{"formula": "θ-Al2O3 (1 0 0)", "case": "11.5 Å thin film", "xc": "DFT (LDA)", "remark": "doubtful: it includes the strain energy of another functional's geometry", "surface energy [J/m2]": 0.93, "lab value": "Al2O3 (phase not stated): mean surface energy 0.905 J/m² (polycrystal)"}
{"formula": "2H-ZnSe (10-10)", "case": "13.8 Å thin film", "xc": "DFT-PBEsol", "surface energy [J/m2]": 0.37, "lab value": "ZnSe (F-43m): surface energy 0.6 J/m² ((110) face, fracture energy, fracture experiments)"}
{"formula": "BAlP2 (11-20)", "sg": "R3m, no. 160", "case": "3.5 Å thin film", "xc": "DFT-PBEsol", "surface energy [J/m2]": 0.64}
{"formula": "LaY (11-20)", "sg": "R3m, no. 160", "case": "5.5 Å thin film", "xc": "PET-OMAD-S (machine-learned potential)", "surface energy [J/m2]": 0.80}
{"formula": "BiPO4 (0 0 1)", "sg": "Cmcm, no. 63", "case": "10.8 Å thin film", "xc": "MS2", "remark": "doubtful: it includes the strain energy of another functional's geometry", "surface energy [J/m2]": 0.39}
{"formula": "WZrSi2 (0 1 0)", "sg": "Pmc21, no. 26", "case": "20.0 Å thin film", "xc": "DFT-PBE", "surface energy [J/m2]": 1.93}
{"formula": "InGaSe3 (11-20)", "sg": "R3c, no. 161", "case": "10.2 Å thin film", "xc": "DFT-PBE", "surface energy [J/m2]": 0.15}
{"formula": "WMoN2 (1 0 0)", "sg": "Imm2, no. 44", "case": "8.6 Å thin film", "xc": "optB88-vdW", "remark": "doubtful: it includes the strain energy of another functional's geometry", "surface energy [J/m2]": 2.18}